Simulation summary

Q: What does r²SCAN+rVV10 give for In2Te2S (space group R3m)?
A: The volume is 31.1 Å³ per atom.